Computed values

transition-state theory on HSE06-D3(BJ)//r2SCAN+rVV10 run on amorphous SiO2 with 4.1 OH/nm², tricarbonyl(trimethylenemethane)ruthenium adsorbed on a full inhibitor layer of CF3COOH (bound by CF3COOH + OH* → C2O2F3* + H2O; 3.4 per nm²), 10 Pa gas pressure, 1.45 nm² cell (remark: not checked against measurements; one patch of a glass that a learned potential made; the slab has a lower form; with estimated vibrations) finished: log10(equilibrium coverage) of the molecularly adsorbed species at 250 °C, as a fraction of sites and with reactions neglected = -9.5